{"formula": "PtZn₈", "sg": "I4/mmm", "xc": "PET-OMAD-S (machine-learned potential)", "elastic constant C44 [GPa]": 28.39, "Hill-averaged Poisson ratio": 0.413, "longitudinal wave velocity of the polycrystalline aggregate [km s⁻¹]": 3.723, "vt (polycrystal) [km s⁻¹]": 1.436, "Debye temperature ΘD from the average sound velocity [K]": 201.8}
{"formula": "Ca₅Bi₂O₂", "sg": "P4/mmm", "case": "biaxially strained by +3.6% in the (001) plane, cell otherwise fixed", "xc": "hybrid DFT (HSE06)", "calculated minimum direct band gap [eV]": 1.606, "median optical excitation energy [eV]": 4.428, "energy relative to the unstrained structure [meV atom⁻¹]": 24.17, "mean in-plane normal stress in the tension-positive convention [GPa]": 4.219}
{"formula": "HfTi4Te10", "sg": "P-3m1", "xc": "HSE12", "calculated band gap [eV]": 0.0}
{"formula": "rhombohedral perovskite KNbO₃", "case": "-3% equibiaxial strain in (112̄0)", "xc": "r²SCAN+D3(BJ)", "energy relative to the unstrained structure [meV atom⁻¹]": 22.02, "mean in-plane normal stress in the tension-positive convention [GPa]": -10.27}
{"formula": "antiperovskite Ba₃SnO", "xc": "rMS-RPBEl", "formation enthalpy [eV/atom]": -1.4}
{"formula": "Hf₄ZrS₉Se", "sg": "P3m1", "xc": "HSE06+D3", "average electron effective mass [m₀]": 0.73}
{"formula": "CsKTeSe", "sg": "P3m1", "case": "+1.2% uniaxial strain along [11-20]", "xc": "hybrid DFT (HSE06)", "average electron effective mass [m₀]": 0.36}
{"formula": "Ba₃ZnSe₄", "sg": "R3̄c", "xc": "hybrid DFT (HSE06)", "calculated minimum direct band gap [eV]": 2.777, "median optical excitation energy [eV]": 6.525}
{"formula": "Mn2CoGe", "sg": "P4/mmm", "case": "+3% biaxial strain in the (001) plane", "xc": "HSE12", "remark": "doubtful: it relaxed to a cell whose proportions differ from the given one's by over 8%", "calculated band gap [eV]": 0.0}
{"formula": "Sr6AlGaO2", "sg": "P4/mmm", "case": "P4/mmm order with 67% unlike pairs", "xc": "hybrid DFT (HSE06)", "calculated band gap [eV]": 0.0}
{"formula": "MnMoO₄", "sg": "P4/nbm", "case": "constrained to the CaMoO₄ lattice", "xc": "LAK", "net magnetization [μ_B/atom]": 0.8}
{"formula": "SnSTe", "sg": "P21/m", "xc": "LAK", "average DOS within approximately ±0.2 eV of the Fermi level [states/eV per atom]": 0.140}
{"formula": "CuAg3V4O12", "sg": "Immm", "case": "+3% biaxial strain in the (001) plane, other dimensions held", "xc": "DFT (PBEsol)", "remark": "doubtful: the average over energy may be far from the value at the Fermi level itself, and can even change the other way", "average DOS within approximately ±0.4 eV of the Fermi level [states/eV per atom]": 0.427}
{"formula": "Si2GeC3", "sg": "Cm", "case": "-0.8% biaxial strain in the (100) plane", "xc": "DFT (r2SCAN)", "remark": "doubtful", "average electron effective mass [m₀]": 0.41}
{"formula": "Lu2Cu2SrPbS6", "sg": "Amm2", "case": "+1.5% uniaxial strain along [100], other dimensions held", "xc": "DFT (PBEsol)", "calculated minimum direct band gap [eV]": 1.497}
{"formula": "ScMn₂Sn₂", "sg": "I4/mmm", "xc": "DFT (r2SCAN)", "remark": "not the ground state", "net magnetization [μ_B/atom]": 1.5}
{"formula": "CdZn₃GeO₆", "sg": "R3m", "case": "constrained to the CdZn₃SnO₆ lattice", "xc": "hybrid DFT (HSE06)", "calculated minimum direct band gap [eV]": 1.208}
{"formula": "Pb₃Sn₂HgS₆", "sg": "C2/m", "case": "constrained to the Pb₃Sn₂HgSe₆ lattice", "xc": "DFT (r2SCAN)", "calculated band gap [eV]": 0.8}
{"formula": "BAlN₂", "sg": "Pca2₁", "case": "-1.5% equibiaxial strain in (001)", "xc": "TPSS", "average electron effective mass [m₀]": 0.52}
{"formula": "VMnPd₆", "sg": "P4/mmm", "xc": "DFT (PBEsol)", "bulk modulus K [GPa]": 201}
{"formula": "Pb2HfNbO6", "sg": "Fm-3m", "xc": "DFT (PBEsol)", "average DOS within approximately ±0.2 eV of the Fermi level [states/eV per atom]": 0.418}
{"formula": "Au₄CoSn₂S₇", "sg": "C2", "xc": "MACE-MPA-0 (machine-learned potential)", "remark": "not the ground state", "formation enthalpy [eV/atom]": -0.2}
{"formula": "SnTa₂Te₅Se", "sg": "Cm", "xc": "OFR2", "remark": "doubtful: it includes the strain energy of another functional's geometry", "formation enthalpy [eV/atom]": -0.3}
{"formula": "MgPtNiIn", "sg": "F4̄3m", "xc": "r²SCAN-L", "formation enthalpy [eV/atom]": -0.4}